r2SCAN+rVV10 gives the reaction O-As(OEt)2* + Sb(SiMe3)3 → O-As(OEt)(Sb(SiMe3)2)* + SiMe3(OEt) (ligand swap with a co-reactant; following O-H* + As(OEt)3 → O-As(OEt)2* + EtOH; the grafted As is bonded to one O of the surface) on OH-terminated α-cristobalite SiO₂(101), 4.9 single SiOH/nm² (A = 1.63 nm² per surface cell) (remark: not checked against measurements) an activation barrier (from the adsorbed state) of 1.60 eV, a transition-state energy (relative to the separated reactants) of 0.78 eV, a reverse barrier (from the adsorbed products) of 2.02 eV and an overall barrier (largest rise from any state to a later one, desorption included) of 1.60 eV.
HSE06-D3(BJ)//r2SCAN+rVV10 predicts that the reaction O-H* + GaMe3 → O-GaMe2* + CH4 (first ligand exchange) on anatase TiO₂(001) with a terminal hydroxyl coverage of 4.7 OH/nm² (A = 1.28 nm² per surface cell) (remark: r2SCAN+rVV10 missed its lab check on barriers) has an activation barrier (from the adsorbed state) of 0.58 eV, a transition-state energy (relative to the separated reactants) of -0.43 eV and a reverse barrier (from the adsorbed products) of 1.36 eV.